Computed values

[r2SCAN meta-GGA] CuAl2 (I4/mcm), free-standing 1.1 nm thick (100) film, 11 atomic layers, both faces Al-terminated and cut 1.09 Å above the next Al layer, with 3.5 H atoms/nm² adsorbed in an ordered layer on the top face, 300 K, current along [001], by projection on atomic spheres (remark: partly reconstructed from the ideal cut): share of the ballistic conductance (layer 6 from the top, Cu) = 16.2 %, share of the ballistic conductance (layer 7 from the top, Al) = 6.5 %, share of the ballistic conductance (layer 8 from the top, Al) = 6.5 %, share of the ballistic conductance (layer 9 from the top, Cu) = 17.1 %, share of the ballistic conductance (layer 10 from the top, Al) = 7.4 %, share of the ballistic conductance (layer 11 from the top, Al) = 6.9 %
[r2SCAN meta-GGA] ZrSi2 (Cmcm), free-standing (010) slab, 3.22 nm thick,, 21 atomic layers, both faces Si-terminated and cut 2.14 Å above the next Zr layer, 300 K, current along [001], by projection on atomic spheres: share of the ballistic conductance (layer 13 from the top, Si) = 1.1 %, share of the ballistic conductance (layer 14 from the top, Si) = 1.1 %, share of the ballistic conductance (layer 15 from the top, Zr) = 5.9 %, share of the ballistic conductance (layer 16 from the top, Si) = 2.0 %, share of the ballistic conductance (layer 17 from the top, Zr) = 5.9 %, share of the ballistic conductance (layer 18 from the top, Si) = 1.3 %
[r2SCAN meta-GGA] OsSi (Pm-3m), free-standing [100] nanowire (d = 1.15 nm), 24 atoms per repeat, as Os12Si12, 300 K, current along the wire, by projection on atomic spheres (remark: magnetic here, unlike the bulk, perhaps spuriously; another spin state competes; another spin state is nearly tied, and may conduct very differently): share of the ballistic conductance (on the undercoordinated atoms) = 81.0 %
[r2SCAN meta-GGA] Re (P6_3/mmc), free-standing (10-11) slab, 1.9 nm thick,, 18 atomic layers, both faces Re-terminated and cut 0.35 Å above the next layer, 300 K, current along [1-210], by projection on atomic spheres: share of the ballistic conductance (layer 7 from the top) = 4.4 %, share of the ballistic conductance (layer 8 from the top) = 4.6 %, share of the ballistic conductance (layer 9 from the top) = 5.0 %
[r2SCAN meta-GGA] TaAs (I41md), free-standing 2.34 nm thick (001) film, 16 atomic layers, unlike faces with the top one Ta-terminated, 300 K, current along the less conductive in-plane <100> axis, by projection on atomic spheres (remark: a lower magnetic state may have been missed; the relaxation wasn't fully converged; magnetic here, unlike the bulk, perhaps spuriously): share of the ballistic conductance (layer 13 from the top, Ta) = 6.9 %, share of the ballistic conductance (layer 14 from the top, As) = 1.9 %, share of the ballistic conductance (layer 15 from the top, Ta) = 8.0 %, share of the ballistic conductance (layer 16 from the top, As) = 10.1 %
[r2SCAN meta-GGA] TiAl (P4/mmm), free-standing [110] nanowire (d = 1.14 nm), indices of the four-atom cell, 18 atoms per repeat, as Al9Ti9, 300 K, current along the wire, by projection on atomic spheres (remark: magnetic here, unlike the bulk, perhaps spuriously; another spin state competes): share of the ballistic conductance (on the undercoordinated atoms) = 71.0 %
[r2SCAN meta-GGA] Ni2Si (Pnma), free-standing (100) slab, 1.23 nm thick,, 30 atomic layers, both faces Ni-terminated and cut 0.63 Å above the next Ni layer, 300 K, current along [010], by projection on atomic spheres: share of the ballistic conductance (layer 7 from the top, Ni) = 6.7 %, share of the ballistic conductance (layer 8 from the top, Ni) = 3.0 %, share of the ballistic conductance (layer 9 from the top, Si) = 0.7 %, share of the ballistic conductance (layer 10 from the top, Si) = 0.6 %, share of the ballistic conductance (layer 11 from the top, Ni) = 3.9 %, share of the ballistic conductance (layer 12 from the top, Ni) = 3.8 %
[r2SCAN meta-GGA] NbAs (I4_1md), free-standing (100) slab, 1.73 nm thick,, 10 atomic layers, 300 K, current along [010], by projection on atomic spheres (remark: magnetic here, unlike the bulk, perhaps spuriously; functionals differ widely on its moments): share of the ballistic conductance (layer 7 from the top, Nb/As) = 5.7 %, share of the ballistic conductance (layer 8 from the top, Nb/As) = 8.9 %, share of the ballistic conductance (layer 9 from the top, Nb/As) = 10.2 %, share of the ballistic conductance (layer 10 from the top, Nb/As) = 19.3 %
[r2SCAN meta-GGA] Mo (Im-3m), free-standing (110) slab, 4.91 nm thick,, 22 atomic layers, 300 K, current along [1-1-1], by projection on atomic spheres: share of the ballistic conductance (layer 19 from the top) = 4.2 %, share of the ballistic conductance (layer 20 from the top) = 4.2 %, share of the ballistic conductance (layer 21 from the top) = 3.9 %, share of the ballistic conductance (layer 22 from the top) = 7.2 %
[DFT (PBEsol)] Ni (Fm-3m), free-standing 3 nm thick (111) film, 15 atomic layers, 300 K, current along [10-1], by projection on atomic spheres: share of the ballistic conductance (layer 1 from the top) = 7.0 %, share of the ballistic conductance (layer 2 from the top) = 6.5 %, share of the ballistic conductance (layer 3 from the top) = 6.2 %, share of the ballistic conductance (layer 4 from the top) = 6.7 %, share of the ballistic conductance (layer 5 from the top) = 6.8 %, share of the ballistic conductance (layer 6 from the top) = 6.7 %